Simulation summary

crystal, case, method, result
[MoOF5]2- in aqueous media, spin-1/2 octahedral complex, ωB97M-V/SMD//B3LYP-D4 with no outer waters, intrinsic atomic orbital charge on Mo 1.95 e; mean intrinsic atomic orbital charge per F ligand -0.66 e; intrinsic atomic orbital charge on the oxo ligand -0.63 e; spin population on Mo 0.94
aqueous [MoOF4(HF)], "distorted octahedral, singlet", ωB97M-V/SMD//B3LYP-D4 with no outer waters, intrinsic atomic orbital charge on Mo 2.19 e; mean intrinsic atomic orbital charge per F ligand -0.47 e; intrinsic atomic orbital charge on the HF ligand 0.06 e; intrinsic atomic orbital charge on the oxo ligand -0.38 e; intrinsic atomic orbital charge on the most positive H 0.527 e
aqueous [MoF3(H2O)3], "octahedral, quartet", ωB97M-V/SMD//B3LYP-D4 with no outer waters, intrinsic atomic orbital charge on Mo 1.55 e; mean intrinsic atomic orbital charge per F ligand -0.68 e; mean intrinsic atomic orbital charge per water ligand 0.17 e; intrinsic atomic orbital charge on the most positive H 0.441 e; spin population on Mo 2.78
[MoO2(C4H3O5)(OH)]2- in aqueous media, "distorted octahedral, singlet, ligand bound by 1 alcohol O and 2 carboxyl O; ligand, in any protonation state: L-malate", ωB97M-V/SMD//B3LYP-D4 with no outer waters, intrinsic atomic orbital charge on Mo 1.85 e; intrinsic atomic orbital charge on the L-malate ligand -2.05 e; mean intrinsic atomic orbital charge per oxo ligand -0.68 e; intrinsic atomic orbital charge on the hydroxide ligand -0.44 e; intrinsic atomic orbital charge on the most positive H 0.398 e